{"formula": "amorphous In-Ga-Zn-O (In:Ga:Zn = 5:1:6)", "case": "O atom (of a hydroxyl; neighbours In at 2.09 Å (which has 6 O), Zn at 2.12 Å (4 O), In at 2.34 Å (5 O); H at 0.975 Å; 0.98 Å from the defect) at interstitial H (charge -1; as a hydroxyl; nearest metals Zn at 2.4 Å, In at 2.4 Å, Zn at 2.4 Å, In at 2.5 Å and Zn at 2.9 Å)", "xc": "r2SCAN ΔSCF", "remark": "a learned potential made the glass; the structure isn't a minimum in HSE06; it may ionize in a larger cell; metals trap two of the electrons, and in HSE06 such forms are almost never as stable as charge +1; without the cell's charged background, about 0.2 eV higher per unit of positive charge", "O 1s BE shift vs. mean O BE of the defect-free film [eV]": 1.37}
{"formula": "gas-phase dissociation SeH(OSiMe3) → SeH + OSiMe3", "xc": "B2GP-PLYP-D3(BJ)//ωB97X-D3(BJ)", "remark": "not checked against measurements", "0 K bond dissociation energy [eV]": 2.71}
{"formula": "Nb (niobium)", "sg": "Im-3m, cubic", "case": "Na diffusing by the vacancy mechanism, on the Nb sublattice, in a pair with one Nb vacancy", "xc": "optB86b-vdW on r2SCAN geometries", "remark": "the same calculation in r2SCAN missed its lab check on differences between solutes", "intrinsic diffusion activation energy (equilibrium vacancies) [eV]": 2.97, "Q at fixed vacancy concentration [eV]": 0.17}
{"formula": "amorphous In-Ga oxide (In:Ga = 1:5)", "case": "metal with the most spin at an O vacancy (charge +1)", "xc": "LAK on r2SCAN geometries", "remark": "not checked against measurements; a learned potential made the glass; the isotropic part lacks core polarization; such forms are almost never the stable ones; some sites may ionize in a larger cell", "¹¹⁵In isotropic hyperfine interaction, mean over 5 In sites [MHz]": 3629, "lowest ¹¹⁵In Fermi contact hyperfine coupling over 5 sites where the metal in question is In [MHz]": 1850, "maximum isotropic ¹¹⁵In hyperfine coupling constant among 5 sites where that atom is In [MHz]": 6928, "1σ of the ¹¹⁵In Fermi-contact hyperfine coupling across 5 sites where that is In [MHz]": 1966}
{"formula": "elementary step MoF6(ads) + SiH3(ads) → MoF5(ads) + SiH3F(ads) on Mo/Si-terminated tetragonal MoSi2(110)", "xc": "RPBE//rev-vdW-DF2", "remark": "only an estimate, as no saddle converged", "activation energy E_a (reference: reactants adsorbed separately) [eV]": 0.63}
{"formula": "single Zn adatom on clean Ge(100)-p(2×2) with buckled dimers", "case": "not reacted with the substrate", "xc": "rev-vdW-DF2", "remark": "the same calculation in r2SCAN+rVV10 missed its lab check", "adsorption energy relative to the isolated gas-phase atom (positive = exothermic) [eV]": 0.86}
{"formula": "wurtzite gallium nitride", "case": "pair made of Ca at the Ga position and a N monovacancy (Ca_{Ga}–V_{N}), charge +1, spin 1/2, about Cs symmetry, nucleus: Ga with 4 N at 1.92 to 1.99 Å, 5.31 Å from the atom with the most spin, mean of 2 alike", "xc": "PBEsol on HSE06 geometries", "remark": "rough, as it's sensitive to the k-mesh; the isotropic part lacks core polarization", "Fermi contact term for ⁶⁹Ga [MHz]": 30.0, "b(⁶⁹Ga) (axial hf term, A∥ = a + 2b) [MHz]": 1.61}
{"formula": "AlN(0001) with 75% F coverage relative to the top-layer Al sites", "case": "C atom (bonded to 3 H and Al) of intact adsorbed AlMe2Cl, surface coverage 1.00 nm⁻²", "xc": "r2SCAN on r2SCAN+rVV10 geometries", "remark": "the slab has an unscreened polarization field; at best metastable, as a reacted form is lower; a bond of the surface opens", "Bader effective charge of carbon in the ground state [e]": -0.78, "Bader charge on C in the core-hole state, including the charge of the hole [e]": -1.40, "gain in QTAIM electron population of the adsorbate due to the core hole (exaggerates the charge transfer)": 0.11}